[PBEsol on HSE06 geometries] β-Si3N4 in P63/m, C on Si's site next to Hf on Si's site, charge -1, spin 1/2, about Cs symmetry, nucleus: C with 3 N at 1.38 to 1.46 Å, part of the defect and with the most spin: ¹³C isotropic hyperfine parameter a_iso = 96.9 MHz, dipolar ¹³C hyperfine coupling constant T (A∥ = a_iso + 2T) = 64.5 MHz, Voronoi spin population of the atom = 0.544 electrons
[ωB97M-V//ωB97X-D3(BJ)] the gas-phase ion-pair formation e⁻ + Hf(OMe)4(py) → Hf(OMe)3(py)⁺ + OCH3⁻ + e⁻, py: pyridine (remark: not checked against measurements): thermochemical threshold Eth(0 K) = 7.39 eV
[HSE06 hybrid DFT] quartz (silica) in No. 154, K interstitial next to substitutional B on the Si site, lowest-energy configuration for each charge state (remark: depends on the cell's size; not checked against measurements): ΔEf (q = 0) at a hydrostatic volume change ΔV/V0 = -1.5% = 72 meV, formation enthalpy change of the defect in charge state 0 with uniaxial loading along [100] to -1% strain, preferred orientation = 4 meV, formation enthalpy change of the defect in charge state 0 with uniaxial loading along [100] to +1% strain, preferred orientation = -76 meV
[r2SCAN on HSE06 geometries] beta-Ga2O3 in C2/m, C on O's site next to Zn on Ga's site, charge 0, spin 1/2, on the Ga site with 4 O at a mean 1.84 Å and the O site with 3 Ga at a mean 1.87 Å, about C1 symmetry: spin population summed over all C atoms = 0.64 electrons, spin population summed over all Ga atoms = 0.04 electrons, spin population summed over all O atoms = 0.22 electrons, spin population summed over all Zn atoms = 0.11 electrons
[r2SCAN+rVV10 on rev-vdW-DF2 geometries] clean nickel (111) surface, ordered monolayer of the carboxylic acid C12H24O3 (R-COOH → RCOO* + ½ H2, R = 11-hydroxyundecyl), coverage 5.5 molecules nm⁻², 2 per surface cell (remark: not checked against measurements): energy change per molecule on reaction of the gas with the uncoated surface (negative if energy is released) = -2.13 eV, WF of the uncoated surface = 5.02 eV
[r2SCAN meta-GGA] Ge at the Σ5 symmetric tilt grain boundary on the (310) plane with [001] tilt axis in fcc Ir, solute on the roomiest Ir site, 0.94 nm² of boundary per solute atom (remark: this method missed its lab check): segregation energy from substitutional solution in bulk iridium (negative when the solute is bound) = -0.58 eV
[r2SCAN+rVV10] Co(CO)3(NO) adsorbed on bare monoclinic ZrO2(-111), coverage 0.75 per nm², intact: surface distortion energy = 1.77 eV, adsorbate contribution to the deformation energy = 1.84 eV, interaction energy between the deformed adsorbate and the deformed surface = -5.00 eV, dispersion component of the adsorption energy from the nonlocal correlation functional = -0.52 eV
[r2SCAN+rVV10] a free-standing (011) film of 8 cation layers cut from polar orthorhombic (Pca21) HfO2, polar axis c, with 4 H2O taken up on each face and 1 × (H⁺ taken off on the positive face and H⁺ added on the negative face) per 37 Å² cell (remark: not checked against measurements; the bare film is only metastable): total adsorption energy E_ads of H2O per cell, referenced to the clean film (negative = exothermic) = -12.087 eV
[RPBE] diffusion of the interstitial B in bulk CsCl-type RuAl (remark: not checked against measurements): migration barrier Em = 1.29 eV
[TASK on r2SCAN geometries] Zn2SnO4 (P4122) with Sb on 3.12% of the Zn sites (7.7×10²⁰ cm⁻³), periodic array of neutral dopants, site beside 4 O, at the undoped r2SCAN lattice, site symmetry 2, no spin-orbit coupling (remark: not checked against measurements): change in VBM energy due to doping, with the host atom cores as reference = -0.031 eV, band-unfolding weight of the VBM state = 97 %, VBM weight on Sb = 0.0 %, host-core-aligned shift of the conduction band minimum (CBM) with doping = 0.193 eV, conduction-band-edge spectral weight after doping = 82 %, Sb character of the CBM = 4.0 %
[RPBE at r2SCAN's lattice] 4H-silicon carbide in No. 186, substitutional P on the Si site next to substitutional Cl on the C site, 4H polytype, charge 0, Cs symmetry, local vibrational mode: the highest of 3, mostly of atoms other than the defect's P, in a phonon gap (remark: its lab check passed, but had no case like this): mode frequency (harmonic) = 668 cm^-1
[TASK] In on Si's site near the interface of amorphous SiO2 on amorphous InGaZnO4, 5.5 Å into the amorphous SiO2 from interface 1, at a site bonded to 4 O (remark: one site in one model; one charge is only metastable; the same calculation in HSE06 missed its lab check): thermodynamic transition level ε(0/-1) relative to the valence band maximum of amorphous InGaZnO4 = -0.09 eV
[rev-vdW-DF2] nitrogen adatom on oxygen-precovered ruthenium (0001) (9.8 × 10¹⁴ O atoms/cm²), supercell area of 1.02 nm²: closest N(ads)–Ru(surf) contact = 1.88 angstrom
[r2SCAN meta-GGA] MgZnO2:Hf (space group Pmc2₁) with Hf substituting 6.25% of Mg, [Hf_Mg] = 1.3×10²¹ cm⁻³, ordered alloy, periodic array of neutral dopants, at the undoped r2SCAN lattice, site symmetry m (remark: not checked against measurements): average Hf nearest-neighbor distance = 1.962 angstrom, minimum nearest-neighbor bond length d_min of Hf = 1.960 angstrom, longest Hf nearest-neighbor bond length = 1.966 angstrom, Hf off-center displacement = 0.08 angstrom, average nearest-neighbor distance of the replaced atom in the undoped crystal = 1.964 angstrom
[r2SCAN meta-GGA] indium gallium oxide (amorphous, 3 In per 1 Ga), O atom (bonded to 3 In and 1 Ga; 3.56 Å from the defect) at an O vacancy holding one H (charge +1; as H on metal; the missing O was bonded to 3 In and 1 Ga; nearest metals Ga at 1.8 Å, In at 2.2 Å, In at 2.3 Å, In at 2.8 Å and Ga at 3.4 Å) (remark: such values missed their lab check; a learned potential made the glass): ¹⁷O quadrupole coupling constant (C_Q) = 2.57 MHz, quadrupolar asymmetry = 0.20
[r2SCAN meta-GGA] HZO (HfZrO4) in No. 2, W interstitial, alloy with ordered site occupancies: Bader charge on W for defect charge state q = -2 = 0.55 e
[harmonic transition-state theory on rev-vdW-DF2] reaction Al(C2H5)(EtCp)* → Al(C2H5)* + (EtCp)* on Al-terminated NiAl(100) (remark: this method missed its lab check on barriers; an adsorbate's ring lies on the surface, and has nearly left its metal; no saddle, as the path falls straight to the products): log10 of the forward rate coefficient in s⁻¹ at 200 °C = 11.6, log10 of the forward rate coefficient in s⁻¹ at 300 °C = 11.9, log10 of the forward rate coefficient in s⁻¹ at 400 °C = 12.1
[PBEsol ΔSCF on r2SCAN+rVV10 geometries] bare NiSi(010), in the setting Pnma, whose b is the shortest axis, Cl atom (bonded to Si) of intact adsorbed SiMe2Cl2, coverage 0.89 per nm² (remark: not checked against measurements; the thin slab distorts; the surface is metastable, as it has a lower form; at best metastable, as a reacted form is lower): core-level Cl 2p3/2 binding-energy shift (relative to Cl bonded to Si in gaseous SiMe2Cl2, after adding the adsorbate-free surface's work function) = -0.74 eV
[HSE06 hybrid DFT] α-gallium nitride, interstitial N next to substitutional Fe on the Ga site, charge 0, spin 2, about Cs symmetry, nucleus: Ga with 4 N at 1.94 to 1.96 Å, 3.18 Å from the atom with the most spin: CQ(⁶⁹Ga) = -6.78 MHz, η_EFG = 0.45, Voronoi spin population of the atom = 0.002 electrons, local s-channel spin population (PAW-sphere projection) = 0.001 electrons, p-orbital spin population in the atom's PAW sphere = 0.001 electrons, atomic d spin population ρd (PAW sphere) = 0.001 electrons
[DFT-LDA] AlN:Zn,Zr (16.7 and 16.7 cat%, respectively), layered hexagonal structure with the layers fixed flat, Al32Zn8Zr8N48 SQS supercell, one configuration, coherent with wurtzite (0001) at 0% biaxial strain (remark: not checked against measurements): energy relative to the wurtzite film = 282.8 meV per formula unit
[r2SCAN on r2SCAN+rVV10 geometries] clean (110)-oriented GaAs surface, Zr atom (bonded to 4 N, and to As of the surface) of intact adsorbed Zr(NMe2)4, coverage = 0.74/nm2 (remark: less sure, as electrons probably drifted into a level that the hole pulls down): Bader charge of Zr with the core hole (hole charge included) = 2.13 e, increase in the adsorbate's Bader electron population with the core hole (an overestimate of the charge transfer) = 0.41
[PBE0-D3(BJ)/SMD//B3LYP-D4] reaction of HF(aq) with the low-k SiOCH model cluster Si(CH3)F2-OSiH3 that cleaves the Si–O bond, 1 M etchant, 3 more waters treated explicitly, associative channel (remark: this method missed its lab check): Gibbs energy of activation at 25 °C taken as the largest increase from the reactants or any preceding minimum = 56.0 kJ mol⁻¹, base-10 logarithm of the per-bond Eyring rate in s⁻¹ at 25 °C and an etchant concentration of 1 mol L⁻¹ = 3.0
[r2SCAN on HSE06 geometries] diamond cubic silicon in No. 227, S on a lattice site next to Bi on a lattice site, charge 0, spin 1/2, about Cs symmetry, nucleus: Si with 4 Si at 2.34 to 2.36 Å, 5.82 Å from the atom with the most spin, mean of 2 alike (remark: probably depends on the cell's size; the isotropic part lacks core polarization): ²⁹Si isotropic hyperfine coupling constant = -18.5 MHz, b(²⁹Si) (A∥ = a + 2b) = -0.48 MHz
[binary-encounter-Bethe (BEB) theory on G0W0 levels//ωB97X-D3(BJ)] gaseous InMe(OSiMe3), name: methyl(trimethylsiloxo)indium (remark: not checked against measurements): total electron-impact ionization cross section Q_ion(50 eV) = 21.8 Å², total electron-impact ionization cross section Q_ion(70 eV) = 22.9 Å², total electron-impact ionization cross section Q_ion(100 eV) = 22.2 Å², total electron-impact ionization cross section Q_ion(200 eV) = 17.7 Å², total electron-impact ionization cross section Q_ion(500 eV) = 10.4 Å², total electron-impact ionization cross section Q_ion(1000 eV) = 6.37 Å²